Calculated properties

Compound; Symmetry; System; Functional; Result
LaBrClI; Pm; superlattice with a 1 + 1 repeat; HSE06; "mean distance from Br to its 3 nearest neighbours 3.100 Å; mean distance from Cl to its 3 nearest neighbours 2.997 Å"
AgCu2I2Br2; Cmm2; superlattice with a 1 + 1 repeat; r2SCAN; mean distance from Br to its 3 nearest neighbours 2.517 Å